First-principles data

According to r2SCAN shifted to the HSE06 gap+SOC, orthorhombic CaBi4Ti4O15 has a RI (long-wavelength limit) of 2.37, an ion-clamped dielectric constant of 5.61, a 589 nm refractive index of 2.46, a birefringence in the long-wavelength limit of 0.062, a Δn(589 nm) of 0.074 and an Abbe number of 20. According to r2SCAN shifted to the HSE06 gap, Na2MnNpS4 in P2/m has a RI (long-wavelength limit) of 2.34, an ion-clamped dielectric constant of 5.49, a 589 nm refractive index of 2.60, a birefringence in the long-wavelength limit of 0.263, a Δn(589 nm) of 0.491 and an optical absorption edge at 1 μm⁻¹ (direct transitions only) of 2.20 eV.